{"compound": "RbAlPH", "space_group": "P6_3mc", "system": "(11-20) facet, 5.9-Å-thick slab", "method": "GGA-PBEsol", "ionization potential (IP) [eV]": 3.64}
{"compound": "iron diindium tetrasulfide (FeIn2S4)", "space_group": "I-42m", "system": "(101) facet, 9.9-Å-thick slab", "method": "r²SCAN", "ionization potential (IP) [eV]": 5.12}
{"compound": "strontium dithionate (SrS2O6)", "system": "two-dimensional (2D) nanosheet", "method": "HISS", "ionization potential (IP) [eV]": 9.71}
{"compound": "PbSe", "space_group": "P63/mmc", "system": "(10-10) surface, 14.6 Å film", "method": "optB86b-vdW", "ionization potential (IP) [eV]": 4.75}
{"compound": "Cs6AlSb3", "space_group": "P2_1/m", "system": "(010) facet, 12.9-Å-thick slab", "method": "BEEF-vdW", "ionization potential (IP) [eV]": 2.60}
{"compound": "Lu2Zr2O7", "space_group": "C2/m", "system": "(110) surface, 10.9 Å film", "method": "r²SCAN+rVV10", "ionization potential (IP) [eV]": 6.79}
{"compound": "TaGaOCl4", "space_group": "C2", "system": "two-dimensional (2D) nanosheet, 2-layer", "method": "r²SCAN+rVV10", "ionization potential (IP) [eV]": 7.14}
{"compound": "platinum disulphide (PtS2)", "space_group": "P6_3mc", "system": "two-dimensional (2D) nanosheet, 2-layer", "method": "r²SCAN+D3(BJ)", "remark": "doubtful", "ionization potential (IP) [eV]": 6.14}
{"compound": "MoTlOCl4", "space_group": "C2", "system": "two-dimensional (2D) nanosheet, thickness 1 layer", "method": "rVV10", "ionization potential (IP) [eV]": 6.33}
{"compound": "InGa4As5", "space_group": "Cm", "system": "(010) facet, 4.1-Å-thick slab", "method": "GGA-PBEsol", "ionization potential (IP) [eV]": 5.20}
{"compound": "Hg3ZnSe4", "space_group": "I-42m", "system": "(100) facet, 9.0-Å-thick slab", "method": "LDA", "ionization potential (IP) [eV]": 5.82}
{"compound": "Fr5HF4", "space_group": "I4/m", "system": "(110) surface, 13.7 Å film", "method": "r²SCAN+D4+SOC", "ionization potential (IP) [eV]": 3.19}
{"compound": "MgAgCl3", "space_group": "R-3", "system": "(11-20) facet, 13.0-Å-thick slab", "method": "SOGGA", "ionization potential (IP) [eV]": 6.84}
{"compound": "Zr2TiSe6", "space_group": "P-31m", "system": "sheet, 2 layers", "method": "rev-vdW-DF2", "ionization potential (IP) [eV]": 5.57}
{"compound": "Na5Cl4Br", "space_group": "C2/m", "system": "(110) facet, 11.4-Å-thick slab", "method": "GGA-PBEsol", "ionization potential (IP) [eV]": 6.33}
{"compound": "SrTl2O2", "space_group": "R-3m", "system": "two-dimensional (2D) nanosheet, 3-layer", "method": "HISS", "ionization potential (IP) [eV]": 5.71}
{"compound": "SnGe", "space_group": "P6_3/mmc", "system": "(10-10) facet, H-terminated 11.2 Å slab", "method": "HSE06", "ionization potential (IP) [eV]": 4.69}
{"compound": "Pt2STe3", "space_group": "C2/m", "system": "two-dimensional (2D) nanosheet, thickness 1 layer", "method": "r²SCAN+D3(BJ)", "ionization potential (IP) [eV]": 4.85}
{"compound": "iridium(IV) fluoride (IrF4)", "space_group": "Fdd2", "system": "(010) facet, 14.3-Å-thick slab", "method": "GGA-PBEsol", "ionization potential (IP) [eV]": 7.28}
{"compound": "TlNbOF4", "space_group": "C2", "system": "(100) facet, 9.3-Å-thick slab", "method": "GGA-PBEsol", "ionization potential (IP) [eV]": 8.02}
{"compound": "cadmium germanium nitride (CdGeN2)", "system": "(010)-oriented film, thickness: approx. 14 Å, indexing: ordered cell, substitution: Zn for outermost Cd", "method": "vdW-DF3-opt2", "ionization potential (IP) [eV]": 6.37}
{"compound": "anti-Ruddlesden-Popper Na4OI2", "system": "(100) facet, 6.9-Å-thick slab", "method": "HSE06", "ionization potential (IP) [eV]": 5.29}
{"compound": "Rb2TeSe2", "space_group": "Cmc2_1", "system": "(110) facet, 12.7-Å-thick slab", "method": "HSE06", "ionization potential (IP) [eV]": 4.46}
{"compound": "MgPb3S2Se2", "space_group": "R3m", "system": "(11-20) facet, 6.2-Å-thick slab", "method": "GGA-PBEsol", "ionization potential (IP) [eV]": 4.65}